When rhombohedral Cr4Ba3O9 [No. 148] is calculated with r2SCAN meta-GGA, the total magnetic moment per atom is 0.0 μB/atom.